surface step Ti(CH3)2Cl2* + H* ⟶ Ti(CH3)Cl2* + CH4* on Al3Ti(110) terminated by Al; r2SCAN+rVV10//rev-vdW-DF2 (remark: the same calculation in rev-vdW-DF2 missed its lab check); activation barrier from the separately adsorbed reactants: 1.01 eV
B-Ta2O5, chromium dopant on a tantalum site; HSE06 hybrid DFT; distance from the Cr atom to its nearest neighbour, O (charge +1): 1.56 Å; displacement of the Cr atom from the lattice site (charge +1): 0.09 Å; distance from the Cr atom to its nearest neighbour, O (charge 0): 1.56 Å; displacement of the Cr atom from the lattice site (charge 0): 0.08 Å; distance from the Cr atom to its nearest neighbour, O (charge -1): 1.71 Å; displacement of the Cr atom from the lattice site (charge -1): 0.12 Å
clean Si(001)-2×1, strained by −3.0% in its plane, with its top layer of Sb, reaction 2 Sb (top layer) → Sb2(g) + a dimer vacancy (desorption of a group V dimer) at the two atoms of one dimer (bare Sb and bare Sb), 2.22 nm² surface cell; RPBE//r2SCAN+rVV10 (remark: not checked against measurements; for the first to leave a perfect terrace); reaction energy (to the separated products): 1.85 eV; reaction energy (to the adsorbed products, before desorption): 1.86 eV; desorption energy of the gaseous product: -0.01 eV
adsorbed BN on Si-terminated CoSi2(111); RPBE//rev-vdW-DF2 (remark: the same calculation in rev-vdW-DF2 missed its lab check); formation energy (against BH3(g), NH3(g) and H2(g)): 0.11 eV
tetragonal TiPbO3 in P4mm, aluminum interstitial; r2SCAN with HSE06 band edges (remark: a lower state may be missing; such peaks were too low in GaN); emission peak if radiative (hole capture at charge +2): 1.82 eV
Si(111) slab bearing a single chemisorbed CH3 on every top-layer atom, band of the umbrella of CH3 bonded to Si (9 modes per cell), cell area 1.2 nm²; DFT (PBEsol) (remark: not checked against measurements; rough, from few k-points); infrared intensity (per cell, summed over both in-plane directions): 0.2 km/mol
gas-phase dissociative ionization e⁻ + BH(NMe2)2 → B(NMe2)2 + H⁺ + 2 e⁻; r2SCAN-D4//ωB97X-D3(BJ) (remark: not checked against measurements); thermochemical threshold energy at 0 K: 17.87 eV
bare Pt(111), tricarbonyl(trimethylenemethane)ruthenium adsorbed on a full inhibitor layer of aniline (bound by aniline → aniline*; 1.8 per nm²), less one molecule per cell,, 1.67 nm² cell; r2SCAN+rVV10; shortest distance from the molecule's Ru to the surface's Pt: 2.57 Å; shortest distance from the molecule's C to the surface's Pt: 1.99 Å; height of the precursor's Ru above the undisturbed layer's top heavy atom: -0.8 Å; net Bader charge of the adsorbed molecule: -0.30 e
F-covered Ru(0001) at a coverage of 23.8 F atoms/nm², starting from the clean surface, reaction HF(g) → F(surface) + 1/2 H2(g), 0.76 nm² surface cell; r2SCAN+rVV10 (remark: this method missed its lab check; a rebuilt layer, which a real surface needn't reach); mean reaction energy (from zero up to this coverage): 0.09 eV
amorphous indium gallium zinc oxide with an atomic ratio of In:Ga:Zn = 1:2:1, Ga atom (bonded to 5 O; 3.80 Å from the defect) at an O vacancy holding one H (charge +1; as H on metal; the missing O was bonded to 1 In, 1 Ga and 1 Zn; nearest metals Ga at 1.8 Å, In at 2.1 Å, Zn at 2.5 Å, Ga at 2.8 Å and Zn at 3.4 Å); r2SCAN meta-GGA (remark: such values missed their lab check; a learned potential made the glass); quadrupole coupling C_Q of ⁷¹Ga: -29.9 MHz; field-gradient asymmetry η: 0.49
substitutional hydrogen on an oxygen site (H_O) in amorphous Ga2O3, Ga–H–Ga bridge in charge state 0, bonds of 1.62 and 2.12 Å, min. H···O separation 2.60 Å; r2SCAN meta-GGA (remark: a learned potential made the glass); Bader charge of H: -0.45 e
S substituting for Ni at the Σ5 (310)[001] symmetric tilt grain boundary in fluorite NiSi2, one solute atom per 0.92 nm²; r2SCAN meta-GGA (remark: not checked against measurements; the fracture surfaces are metastable; the cut leaves faces that lie above the crystal's plain ones); Rice-Wang change in the work of separation per solute atom (negative if embrittling) (solute left where the cleavage finds it): 0.39 eV; change in the work of separation per area (solute left where the cleavage finds it): 0.07 J/m²; free-surface segregation energy from a substitutional site in bulk NiSi2 (negative if bound) (solute left where the cleavage finds it): -2.24 eV
CN/IrSi(011), Si-terminated (axes b < a < c), surface cell area 1.57 nm²; r2SCAN+rVV10//rev-vdW-DF2 (remark: not checked against measurements; the surface itself rearranges; at best metastable in rev-vdW-DF2); mean formation energy per adsorbate (12.7 per nm², against CH4(g), NH3(g) and H2(g)): 3.55 eV
La-substituted In2O3 (Ia-3, 6.25% of the In sublattice, dopant concentration 1.9×10²¹ cm⁻³), dopants: neutral and periodic, site neighbors: 6 O, lattice: undoped r2SCAN, site symmetry: 2, SOC: off; HSE06 on r2SCAN geometries (remark: this method missed its lab check; another form is close in energy, and other methods may prefer it); theoretical change in the band gap on doping (between the host-like band edges): 0.289 eV
zinc-blende GeSi in F-43m, Ir on Ge's site, with the pure elements as reservoirs; HSE06 hybrid DFT (remark: not converged with the cell's size; a hybrid suits this metal reservoir poorly; not checked against measurements); formation energy with Fermi level in mid gap: 0.39 eV; most stable charge with Fermi level in mid gap: 0.00 e; formation energy with Fermi level at valence band top (charge +1): 0.08 eV; formation energy with Fermi level at valence band top (charge 0): 0.39 eV; formation energy with Fermi level at valence band top (charge -1): 1.10 eV
gas-phase reaction SnH3(NH2) → SnH3 + NH2; a collision-limit estimate on CCSD(T)//PBE0-D3(BJ) (remark: not checked against measurements); log10 of an upper bound on the high-pressure rate constant in s⁻¹ (200 °C): -16.6; log10 of an upper bound on the high-pressure rate constant in s⁻¹ (300 °C): -10.6; log10 of an upper bound on the high-pressure rate constant in s⁻¹ (400 °C): -6.5
fluorinated silicate glass (SiOF) containing 7 at.% F (Si36F8O68 cell), reaction Si-F + HF → Si-F + HF of one molecule with one Si-F bond, at one 1.58 Å bond picked for a low transition state, with the attacked Si bonded to F at 1.58, O at 1.60, O at 1.61 and O at 1.61 Å, and the leaving F to Si at 1.58 Å, the 2nd of 2 such; r2SCAN+rVV10 (remark: this method missed its lab check on reaction energies; the glass is a bond-switching model; an exchange, so it measures only a rearrangement of the glass); reaction energy (from the free gas and the empty glass, with the by-product removed to the gas, negative if favourable): 0.00 eV
gaseous AlCpMe2⁻, doublet, rearranged, anion of: (cyclopentadienyl)dimethylaluminium; ωB97X-D3(BJ) (remark: the ion is at best metastable); zero-point energy: 4.171 eV
bare W(110), reaction [S]* + SiH(NMe2)3 → NMe2* + [S]SiH(NMe2)2* (SiH(NMe2)3 = tris(dimethylamino)silane) at a full inhibitor layer of butanethiol (bound by BuSH → C4H9* + S* + ½ H2; 2.7 per nm²), 1.48 nm² cell, gas at 10 Pa; transition-state theory on r2SCAN+rVV10 (remark: not checked against measurements; an unconfirmed saddle; the product can fall back, so it assumes a further step that takes 1 s; the separated products may be too high; with estimated vibrations); log10 of the net rate per site in s⁻¹, ignoring competing reactions (150 °C): -32.3; log10 of the net rate per site in s⁻¹, ignoring competing reactions (250 °C): -27.6; log10 of the net rate per site in s⁻¹, ignoring competing reactions (350 °C): -25.8
wurtzite-structure GaN containing 12.5 at.% strontium and 12.5 at.% zirconium relative to total cations, stress-free, Ga36Sr6Zr6N48 SQS supercell, one configuration; HSE06 hybrid DFT (remark: not checked against measurements); lattice constant a: 3.342 Å; lattice constant c: 5.320 Å
the hcp Ru(0001) / FeB-type TiSi(010) junction, listed from the bottom up, matched at 15:3 surface cells, strained by up to 1.6%, each crystal's close-packed rows turned from the last one's by 8°; r2SCAN meta-GGA (remark: an idealized interface); interlayer spacing (between the lower Ru and the upper TiSi): 2.08 Å; shortest Ru-Si distance (between the lower Ru and the upper TiSi): 2.32 Å; shortest Ru-Ti distance (between the lower Ru and the upper TiSi): 2.34 Å
amorphous In-Zn oxide (In:Zn = 5:1), In atom (bonded to 5 O; 2.85 Å from the defect) at interstitial H (charge -1; as a hydroxyl; nearest metals In at 2.4 Å, In at 2.7 Å, In at 2.7 Å, In at 2.7 Å and In at 2.8 Å); LAK on r2SCAN geometries (remark: such values missed their lab check, which had only other elements; a learned potential made the glass; it may ionize in a larger cell; metals trap two of the electrons, and in HSE06 such forms are almost never as stable as charge +1); quadrupole coupling C_Q of ¹¹⁵In: 164 MHz
the gas-phase insertion SiH2I2 + SiCl2 → SiHCl2SiHI2; CCSD(T)//ωB97X-D3(BJ) (remark: the same calculation in ωB97M-V missed its lab check on activation energies; its basis overbinds saddles with such heavy atoms, so the barrier is probably too low); activation enthalpy at 298 K (from separated reactants, singlet path): 63.4 kJ/mol
single gas-phase pair of neutral Ga and Ir atoms, zero of energy at infinitely separated atoms, lowest electronic state obtained; scalar-relativistic CCSD(T) (remark: not checked against measurements); interaction energy (0.9 Å apart): 288.2 eV
gas-phase dissociation nBu → 1-C4H8 + H, parent molecule: butyl radical; r2SCAN-D4//ωB97X-D3(BJ) (remark: not checked against measurements); bond dissociation energy at 0 K: 1.60 eV
InGaZnO4 in the amorphous phase, Ga atom (neighbours O at 1.82, 1.83, 1.98, 1.98 and 2.15 Å; nearest metal In at 3.03 Å; 2.52 Å from the defect) at interstitial H (charge +1; as a hydroxyl; nearest metals Ga at 2.5 Å, In at 2.7 Å, In at 2.8 Å, Ga at 3.1 Å and In at 3.1 Å); r2SCAN meta-GGA (remark: not checked against measurements; a learned potential made the glass; without the cell's charged background, about 0.2 eV higher per unit of positive charge; with the core hole its sign may differ); initial-state Ga 1s binding-energy shift (relative to its element's mean in the defect-free film): 0.19 eV; initial-state Ga 1s binding-energy shift (relative to the same atom without the defect): 0.36 eV
single gas-phase pair of neutral Al and Fe atoms, zero of energy at infinitely separated atoms, lowest electronic state obtained; scalar-relativistic PBE0 (remark: not checked against measurements); interaction energy (1.6 Å apart): 3.463 eV; interaction energy (1.8 Å apart): 0.779 eV; interaction energy (2 Å apart): -0.644 eV; interaction energy (2.2 Å apart): -1.310 eV
gaseous Nb(NEt2)2, name: bis(diethylamido)niobium; ωB97M-V//ωB97X-D3(BJ); ground-state spin multiplicity: 4
interstitial O2 in amorphous InGaZnO_x (In:Ga:Zn = 1:3:2), charge 0, as a triplet O2 molecule, with O bonded to In at 2.39 Å, and O bonded to Zn at 2.41 Å; r2SCAN meta-GGA (remark: a learned potential made the glass); O-O bond length: 1.217 Å; highest harmonic wavenumber of the defect's atoms, with the host held: 1445 cm-1; mean Bader charge of that O: -0.11 e
gas-phase reaction Si(CH3)3(OCH3) + C6H5OH → Si(CH3)3(OC6H5) + CH3OH, second reactant: a molecular model of a phenolic hydroxyl; surface modeled: an oxidised carbon mask, or a resist; ωB97M-V//ωB97X-D3(BJ) (remark: not checked against measurements); activation enthalpy at 298 K (from separated reactants, singlet path): 110.6 kJ/mol
MgCu2-type ScAl2; r2SCAN+SOC (remark: not checked against measurements); product ρλ of resistivity and mean free path (constant mean free path): 13.9 ×10⁻¹⁶ Ω m²
Al-terminated θ-CuAl2(100) under a thin melt-quenched TiN layer, overlayer of 43 atoms/nm², averaged over 2 samples, substrate cut with its top layer 1.09 Å above the next (Al) layer, surface cell area 115 Å²; r2SCAN meta-GGA (remark: a learned potential made the layer; the bare face reconstructs in this cell); mean Al-N bond length between added atoms and the substrate: 1.97 Å; mean Al-Ti bond length between added atoms and the substrate: 2.90 Å; mean Cu-Ti bond length between added atoms and the substrate: 3.24 Å